Compound & System & Theory & Remark & Vertical photoionisation energy for electron release from charge state -5 [eV] \\
\hline
baddeleyite-type HfO2 & Rh_Hf, net spin 1 μB at charge -4 and 0 μB at charge -5 & HSE06 & one charge is never the lowest (negative U); such energies were too low in their lab check & 1.71 \\